Compound & Method & log10 of the forward rate constant in s⁻¹ at 200 °C & log10 of the forward rate constant in s⁻¹ at 300 °C & log10 of the forward rate constant in s⁻¹ at 400 °C & Common logarithm of the rate constant of the back reaction in s⁻¹ per site, at 300 °C and unit coverages & Base-10 logarithm of the reactive sticking coefficient at 300 °C \\
\hline
dissociation step *CH3OH → *CH3 + *OH on the (321) facet of Mo & harmonic transition-state theory on RPBE//rev-vdW-DF2 & 6.8 & 8.1 & 9.0 & -12.6 & -4.7 \\